r2SCAN-D4/SMD//B3LYP-D4 run on Nb-O bond breaking by HF(aq) plus H3O⁺(aq) in Nb2O5 modeled as a NbO(OH)2-ONbO(OH)2 cluster, 1 M pre-complexed etchant, +3 explicit H2O, new metal-ligand bond forms first (remark: this method missed its lab check; includes the metal's uptake of water; the metal may hold too few waters; forms with a further bridge, which can be much lower, were left out) finished: Gibbs energy of the reactant complex relative to the separated reactants (25 °C) = -26.3 kJ/mol, Gibbs energy of the first transition state relative to the separated reactants (Nb-F forms and H transfer, 25 °C) = -4.9 kJ/mol, Gibbs energy of the intermediate relative to the separated reactants (with the bond whole and a new group other than water on the metal, 25 °C) = -56.6 kJ/mol, Gibbs energy of the second transition state relative to the separated reactants (Nb-O breaks, 25 °C) = -26.1 kJ/mol, Gibbs energy of the product complex relative to the separated reactants (25 °C) = -48.2 kJ/mol
r2SCAN ΔSCF run on rutile TiO2 (P42/mnm), point defect v_O, charge +2, atom: Ti with 5 O at 1.78 to 1.93 Å, 2.3 Å from the defect (remark: such values missed their lab check, which had only other elements) finished: core-level Ti 2p binding-energy shift (relative to the perfect crystal) = -0.30 eV, initial-state part of the Ti 2p shift (relative to the perfect crystal) = -0.43 eV, final-state (screening) part of the Ti 2p shift (relative to the perfect crystal) = 0.13 eV
ωB97X-D3(BJ) run on gaseous SnH3(vinyl), name: trihydrido(vinyl)tin finished: Hirshfeld charge on the Sn atom = 0.40 e, Hirshfeld charge on each lone H on the central Sn = -0.09 e, Hirshfeld charge on the vinyl ligand = -0.13 e
scalar-relativistic LDA run on single gas-phase pair of neutral Mg and Cl atoms, most stable electronic state found, E = 0 for the dissociated atoms (remark: not checked against measurements) finished: interaction energy (0.125 Å apart) = 10352.4 eV, interaction energy (0.15 Å apart) = 7598.6 eV, interaction energy (0.2 Å apart) = 4429.0 eV, interaction energy (0.25 Å apart) = 2780.1 eV, interaction energy (0.3 Å apart) = 1863.0 eV, interaction energy (0.35 Å apart) = 1322.8 eV
hybrid DFT (HSE06) run on O vacancy near where SiO2 meets the (1-100) face of 4H-SiC, 2-coordinated site (all Si) in amorphous SiO2, 1.2 Å away from interface 2 (remark: one site in one model; a metastable level; this method missed its lab check) finished: transition level above valence band of 4H-SiC (+2/+1) = 0.22 eV, transition level below conduction band of 4H-SiC (+2/+1) = 2.91 eV, transition level above valence band of amorphous SiO2 (+2/+1) = 2.69 eV, transition level below conduction band of amorphous SiO2 (+2/+1) = 4.78 eV, transition level above valence band of 4H-SiC (+1/0) = 0.07 eV, transition level below conduction band of 4H-SiC (+1/0) = 3.07 eV
r2SCAN+rVV10 run on PF5 adsorbed on bare Cu(111), coverage 1.14 per nm², intact finished: deformation energy of the surface = 0.00 eV, deformation energy of the adsorbate = 0.00 eV, interaction energy of the deformed adsorbate and surface = -0.27 eV, nonlocal dispersion term of the adsorption energy = -0.21 eV, zero-point energy change on adsorption = 0.00 eV, highest harmonic wavenumber of the adsorbate = 1002 cm-1
LAK + Landauer transport run on the (50-52) twin boundary in WC-type WC (remark: the same calculation in r2SCAN missed its lab check on pure metals' clean boundaries) finished: specific resistance = 13.6 fΩ m², mean electron reflection probability = 73.7 %, Landauer conductance per area = 0.05423 ×10¹⁵ S/m²
harmonic transition-state theory on optB88-vdW//rev-vdW-DF2 run on dissociation of adsorbed BH2OC(CH3)(CHC(CH3)(O)) into acac* and BH2* on Ru(10-11), acac: acetylacetonate (remark: the same calculation in rev-vdW-DF2 missed its lab check on barriers) finished: log10 of the forward rate constant in s⁻¹ (200 °C) = 4.2, log10 of the forward rate constant in s⁻¹ (300 °C) = 5.7, log10 of the forward rate constant in s⁻¹ (400 °C) = 6.7, log10 of the backward rate constant in s⁻¹ (300 °C, per site at unit coverages) = 3.7, log10 of the reaction probability per collision from the gas (300 °C) = 0.0
rev-vdW-DF2 run on SiHCH3* on Co/Si-terminated CoSi(100) (remark: some starts fell apart, so it may be short-lived) finished: shortest bond from adsorbate Si to surface Co = 2.23 Å, shortest bond from adsorbate Si to surface Si = 2.32 Å, shortest bond from adsorbate H to surface Co = 1.58 Å, C-H bond length within the adsorbate = 1.10 Å, C-Si bond length within the adsorbate = 1.87 Å, Si-H bond length within the adsorbate = 1.79 Å
LDA on r2SCAN+rVV10 geometries run on free-standing (001) slab of polar orthorhombic (Pca21) ZrO2 with 6 cation layers, polar axis [001], (1×2) slab, 2 OH⁻/H⁺ adsorbed on the positive/negative faces and 1 Zr-site Si per 53 Å² cell, dopants in the first cation layer of the negatively polarized face (remark: the same calculation in r2SCAN+rVV10 missed its lab check) finished: segregation energy from the film's middle (negative if favorable) = -2.060 eV per Si
DFT-PBEsol run on CaCu2P2 (I4/mmm), r2SCAN structure finished: product ρλ of resistivity and mean free path (constant mean free path, along a) = 27.0 ×10⁻¹⁶ Ω m², product ρλ of resistivity and mean free path (constant mean free path, along c) = 17.7 ×10⁻¹⁶ Ω m², product ρλ of resistivity and mean free path (constant mean free path, from the conductivity's mean over directions) = 23.0 ×10⁻¹⁶ Ω m²
r2SCAN+rVV10//rev-vdW-DF2 run on CHCCHCCH* → CHCCH* + CHC* on Mo(321) (remark: the same calculation in rev-vdW-DF2 missed its lab check) finished: activation barrier from the adsorbed reactant = 0.88 eV
LAK ΔSCF on r2SCAN geometries run on amorphous InGaZnO4, O atom (neighbours Ga at 2.03 Å (which has 4 O), Zn at 2.04 Å (4 O), In at 2.09 Å (6 O), Zn at 2.11 Å (4 O); 3.61 Å from the defect) at interstitial H (charge -1; as H on metal; nearest metals Zn at 1.7 Å, In at 2.1 Å, Zn at 2.9 Å, Ga at 3.0 Å and In at 3.2 Å) (remark: not checked against measurements; a learned potential made the glass; usually not the lowest form at this charge; includes a lasting rearrangement of the glass; without the cell's charged background, about 0.2 eV higher per unit of positive charge) finished: core-level O 1s binding-energy shift (relative to its element's mean in the defect-free film) = 0.84 eV
B3LYP-D4/C-PCM with 12 explicit outer waters run on aqueous-phase [Pb(C6H4O2)(H2O)2], seesaw, singlet, ligand bound by 2 phenolic O; ligand, in any protonation state: catecholate finished: mean bond length from Pb to the ligand's phenolic O = 2.301 Å, mean bond length from Pb to water = 2.655 Å, number of hydrogen bonds donated to the outer waters = 4, number of hydrogen bonds accepted from the outer waters = 5
RPBE//rev-vdW-DF2 run on Ta(CH3)3(NH3)Cl2* → Ta(CH3)2(NH3)Cl2* + CH3* on the N-terminated ε-TaN(10-11) surface (remark: the barrier may be far too high, as the path may not begin at the reactant's lowest pose) finished: activation barrier from the adsorbed reactant = 0.58 eV
PBEsol (partly with r2SCAN force constants) + T-matrix and Boltzmann transport run on zinc-blende InP (F-43m), Si on In's site, charge +1, no free-carrier scattering, 1e20 defects/cm³ (remark: the same calculation in r2SCAN missed its lab check on dopants that give free carriers; the defect's scattering is probably a little low) finished: lattice thermal conductivity at 200 K = 37.3 W/(m K), lattice thermal conductivity at 400 K = 20.1 W/(m K), lattice thermal conductivity at 600 K = 13.1 W/(m K)